## AgPt$_4$ [I4/mmm]
r²SCAN results
permittivity at 633 nm (ε1): -18
permittivity at 633 nm (ε2): 22